Compound, Symmetry, Theory, Hole mass (at 2° from c) [m_e], Hole mass (at 11° from the normal to the ac plane) [m_e], Hole mass (normal to the bc plane) [m_e]
MnIn2Se3S, No. 1, r2SCAN+rVV10, 0.56, 1.8, 31